DFT results

GGA-PBE predicts that hexagonal Hf<sub>5</sub>ZrN<sub>6</sub> in P-6m2, no. 187 has a lattice constant a of 3.162 Å and a lattice constant c of 16.38 Å.
As measured, SiO2 (P41212) has a = 4.97, c = 6.93 Å (α-cristobalite, 298 K). GGA-PBE gives α-cristobalite SiO2 in P41212 a lattice constant a of 5.092 Å and a lattice constant c of 7.111 Å.